First-principles data

Formula	Space group	System	Functional	Result
AgCo₂S₄	Fd3̄m	-	DFT (r2SCAN)	cell parameter a 9.699 Å; crystallographic density Dx 5.153 g/cm³; average nearest-neighbor distance ⟨dNN⟩ 2.282 Å
TaZrSr₂O₆	Fm3̄m	-1.5% [110] uniaxial strain	DFT (r2SCAN)	V/N 13.6 Å³/atom
β-aluminum titanate	-	(001)-plane biaxial strain: +2.4%	SevenNet-0 (machine-learned potential)	E_strained − E_unstrained 12.59 meV per atom; average in-plane stress (σxx + σyy)/2 (tensile > 0) 7.776 GPa
PtBa₂LiO₆	P4/mmm	-	SevenNet-0 (machine-learned potential)	E_f -1.44 eV per atom